formula, system, theory, average Gd–N bond length [Å], average Gd–C bond length [Å], nearest C–H distance between neighboring molecules [Å], closest intermolecular H···H contact [Å], closest intermolecular C···C contact [Å]
solid Gd(C9H19N2)(C5Me5)2 (C9H19N2 has SMILES CCC(=NC(C)C)[N-]C(C)C), "hypothetical molecular crystal built by substitution into the Y analogue's structure, P21/c, 4 f.u. per primitive cell", rev-vdW-DF2, 2.383, 2.715, 2.43, 2.25, 3.40